periodic stack of TiO2 and ZrO2 (001) layers sharing one rutile lattice, 3 and 1 cation planes in turn, stress-free, space group Imma, the ideal rutile cell's axes a ≤ b by r2SCAN+rVV10 (remark: this method missed its lab check; undoped rutile TiO2 comes out much too soft) => soft-mode frequency along a 178 cm-1, soft-mode frequency along b 178 cm-1, soft-mode frequency along c 62 cm-1, soft-mode share of the ionic permittivity along a 0.65, soft-mode share of the ionic permittivity along b 0.65, soft-mode share of the ionic permittivity along c 0.78
oxygen vacancy in amorphous mixed In–Zn oxide, metal ratio In:Zn = 5:1, mean over samples, Fermi level at the conduction band minimum, against ½O2 by HSE06 (remark: a learned potential made the glass; not checked against measurements) => formation energy at the most stable site (charge +2) 1.01 eV, formation energy at the most stable site (charge 0) 2.25 eV
clean Ru(0001) compared with amorphous SiO2 with an OH density of 4.1 nm⁻², initial uptake of tricarbonyl(2,3-dimethylbutadiene)ruthenium after the inhibitor acetic acid (100 Pa; a layer with a one-molecule gap in each cell wherever it stays), precursor at 10 Pa by transition-state theory on optB88-vdW//r2SCAN+rVV10 (no better than guessing on published processes) (remark: r2SCAN+rVV10 missed its lab check on sticking probabilities; first steps on ideal surfaces, not a film's selectivity; one patch of a glass that a learned potential made; the slab has a lower form; this approach missed its lab check on selectivity; uptake on Ru(0001) is rough; uptake on SiO2 may be too high) => log10 of the uptake rate on Ru(0001) over that on SiO2 (150 °C) -14.9
CuAu-I GaAlAs2, substitutional Au impurity at the Al site, an ordered alloy by r2SCAN (remark: the spin is unsure) => unpaired electrons (charge 0) 2, unpaired electrons (charge -1) 1, unpaired electrons (charge -2) 0.0, local moment on the Au atom (charge 0, in its PAW sphere) 0.28 μB, local moment on the Au atom (charge -1, in its PAW sphere) 0.15 μB
hydroxyl-terminated monoclinic HfO2(-111) with 2.3 terminal and 2.3 bridged OH per nm², band of the skeletal bend at N bonded to two C, Hf and Si (mixed with the skeletal bend at Si bonded to two C, N and O; one mode per cell) at the reacting site after the step O-H* + SiMe2(NMe2)2 → O-SiMe2(NMe2)* + HNMe2, 1.3 nm² cell by PBEsol (remark: not checked against measurements; the product may have lower forms; rough, from few k-points) => infrared intensity (per cell, summed over both in-plane directions) 3.4 km/mol
amorphous-state AlF3, reaction AlBr* + 2 F* → Al vacancy + AlF2Br(g) at a top Al atom (originally bonded to 5 F), 1.39 nm² cell by rev-vdW-DF2//r2SCAN+rVV10 (remark: not checked against measurements; one site of one small amorphous model) => desorption energy of the etch product 3.57 eV
H transfer from adsorbed cyclo[CH2CH2CH2CH2CH2CH2CH2CH] to the Si-terminated PtSi(011) surface (indexed with b < a < c) to form adsorbed cyclo[CH2CH2CH2CH2CH2CH2CHCH] by harmonic transition-state theory on rev-vdW-DF2 (remark: this method missed its lab check on barriers) => log10 of the forward rate constant in s⁻¹ (200 °C) 1.9, log10 of the forward rate constant in s⁻¹ (300 °C) 3.9, log10 of the forward rate constant in s⁻¹ (400 °C) 5.2, log10 of the backward rate constant in s⁻¹ (300 °C, per site at unit coverages) 1.6
glassy InGaZnO4, Ga atom (bonded to 5 O; to 4 O without the defect; 3.14 Å from the defect) at an O vacancy (charge +2; the missing O was bonded to 2 In and 2 Zn; nearest metals Zn at 2.0 Å, In at 2.2 Å, In at 2.5 Å, Zn at 2.6 Å and Ga at 3.1 Å) by r2SCAN (remark: such values missed their lab check; a learned potential made the glass; includes a lasting rearrangement of the glass) => quadrupole coupling C_Q of ⁷¹Ga 13.5 MHz, field-gradient asymmetry η 0.75
silanol-terminated SiO2 (α-cristobalite, (101) face) with 4.9 single ≡Si–OH sites per nm², C atom (in C4H9Cl2HfO; bonded to O and 3 C) of the adsorbed product of the step O-HfCl3* + tBuOH → O-HfCl2(OtBu)* + HCl (earlier: HfCl4 binds at O-H and loses Cl as HCl), coverage 0.61 per nm² by r2SCAN+rVV10 (remark: the product may have lower forms) => bond length C-O 1.45 Å, bond length C-C 1.52 Å, height above the adsorbate-free surface's top heavy atom 2.2 Å
gas-phase reaction TeBr2 → TeBr + Br by r2SCAN-D4//PBE0-D3(BJ) (remark: spin-orbit coupling is treated only roughly) => bond dissociation enthalpy at 298 K 203.7 kJ/mol
glassy In2O3, In atom (with a share of the trapped electrons; neighbours O at 2.18, 2.19, 2.20 and 2.23 Å; nearest metal In at 2.86 Å; 1.82 Å from the defect) at an O vacancy (charge 0; the missing O was bonded to 3 In; nearest metals In at 1.8 Å, In at 1.8 Å, In at 2.5 Å, In at 3.4 Å and In at 3.7 Å) by LAK ΔSCF on r2SCAN geometries (remark: not checked against measurements; a learned potential made the glass) => core-level In 3d binding-energy shift (relative to its element's mean in the defect-free film) 0.21 eV
gaseous c-C3H6, name: cyclopropane by ωB97X-D3(BJ) => Hirshfeld charge on each CH2 group 0.00 e
clean (010)-oriented NiSi surface (Pnma convention, b shorter than a and c), surface Ni atom (bonded to H and 4 Si, and to Si of the adsorbate; 0.2 Å above the adsorbate-free surface's top heavy atom) beside reacted trisilylamine (split into H7NSi3 (on Ni and Si), H (on Si) and H (on Ni)), coverage 0.89 per nm² by RPBE ΔSCF on r2SCAN+rVV10 geometries (remark: its lab check passed, but had no case like this; the thin slab distorts; the surface is metastable, as it has a lower form; other products may be lower) => core-level Ni 2p3/2 binding-energy shift (relative to the substrate's own line) 0.08 eV
gaseous AlH(OtBu), name: (tert-butoxo)hydridoaluminium by CCSD(T)//ωB97X-D3(BJ) (remark: not checked against measurements) => vertical ionization energy 7.41 eV, adiabatic ionization energy (the cation is rearranged) 6.61 eV, vertical electron affinity 0.79 eV, adiabatic electron affinity 1.20 eV, anion vertical detachment energy 1.55 eV
gaseous RhCp(PF3), name: (cyclopentadienyl)(trifluorophosphine)rhodium by ωB97M-V//ωB97X-D3(BJ) (remark: a ground state's spin is unsure) => Rh 4d share of the orbital emptied by vertical ionization 51 %, C 2p share of the orbital emptied by vertical ionization 38 %, P 3p share of the orbital emptied by vertical ionization 6 %, root-mean-square radius of the orbital emptied by vertical ionization 1.8 Å
amorphous oxide with a metal composition of In:Ga:Zn = 1:1:2, In atom (bonded to 4 O and 1 H; to 5 O without the defect; 1.77 Å from the defect) at an O vacancy holding two H (charge 0; as two H on metals; the missing O was bonded to 2 In and 2 Zn; nearest metals Zn at 1.8 Å, In at 2.2 Å, In at 2.4 Å, Zn at 3.0 Å and Ga at 3.4 Å) by r2SCAN (remark: such values missed their lab check, which had only other elements; a learned potential made the glass) => quadrupole coupling C_Q of ¹¹⁵In 137 MHz, field-gradient asymmetry η 0.56
single Cl-for-O substitution in an amorphous oxide with cation composition In:Ga:Zn = 1:4:1, at an O site originally bonded to Ga at 1.88 Å, Ga at 1.89 Å, Ga at 2.00 Å by DD-PBE0 (remark: a learned potential made the glass; not checked against measurements; one site in one model; may include the glass's own relaxation; the ion has left its site, so it's more like an interstitial near a neutral vacancy; includes a lasting rearrangement of the glass) => transition level below conduction band (+1/-1) 0.19 eV
the 180° domain wall on (11-20) in wurtzite InN, the armchair inversion boundary by HSE06 on r2SCAN+rVV10 geometries (remark: not checked against measurements; small changes of the gap are unreliable) => computed band gap (of a single domain, on the supercell's k-mesh) 0.72 eV, computed band gap (with the walls, on the supercell's k-mesh) 0.76 eV, valence band edge relative to a single domain's 0.00 eV, conduction band edge relative to a single domain's 0.04 eV
In_Se in free-standing monolayer InSe by dielectric-dependent range-separated hybrid r2SCAN (remark: the same atoms are lower as another defect; such values missed their lab check) => transition level above valence band (+1/0) 1.25 eV, transition level below conduction band (+1/0) 1.92 eV, transition level relative to the vacuum level (+1/0) -5.69 eV
the gas-phase dissociation WO2I2 → WO2I + I by ωB97M-V//ωB97X-D3(BJ) (remark: not checked against measurements) => bond dissociation energy at 0 K 3.06 eV
non-crystalline Ga-Zn oxide of metal composition Ga:Zn = 1:5, Zn atom (with a share of the trapped electrons; neighbours O at 2.02, 2.03 and 2.10 Å; nearest metal Ga at 2.52 Å; 1.68 Å from the defect) at an O vacancy (charge 0; the missing O was bonded to 1 Ga and 2 Zn; nearest metals Ga at 1.6 Å, Zn at 1.7 Å, Zn at 2.4 Å, Zn at 2.8 Å and Zn at 2.8 Å) by HSE06 on r2SCAN geometries (remark: such values missed their lab check; a learned potential made the glass) => quadrupole coupling C_Q of ⁶⁷Zn 11.9 MHz, field-gradient asymmetry η 0.17
H interstitial in amorphous In-Ga-Zn-O (In:Ga:Zn = 1:1:4), charge -1, with H bonded to Zn at 1.65 Å, In at 2.04 Å, and 2.54 Å from the nearest O by r2SCAN (remark: a learned potential made the glass; this method's wavenumbers just missed their lab check) => highest harmonic wavenumber of H 1435 cm-1, Bader charge of H -0.45 e
potassium impurity at the CSL Σ9 (221)[1-10] symmetric tilt boundary in fcc gold, one solute atom per 0.77 nm² by PBEsol (remark: only its sign in r2SCAN was checked against measurements) => Rice-Wang change in the work of separation per solute atom (negative if embrittling) (solute at its most stable site on either fracture surface) -2.00 eV
O-site vacancy in amorphous quaternary In–Ga–Zn–O, In:Ga:Zn = 1:3:2, 168-atom sample no. 6, Fermi level at the conduction band minimum, against ½O2 by HSE06 (remark: a learned potential made the glass; not checked against measurements) => formation energy at the most stable site (charge +2) 2.72 eV, formation energy at the most stable site (charge 0) 2.53 eV